Calculated properties

Q: What does r2SCAN with semicore states give for an O atom (bonded to 1 In and 2 Ga at 1.80 to 2.13 Å) in InGaZnO₄ (amorphous, low density, 5.24 g/cm³) (quenched structure 1, no defects) (remark: such values missed their lab check; a learned potential made the glass)?
A: The ¹⁷O quadrupole coupling constant (C_Q) is 4.64 MHz.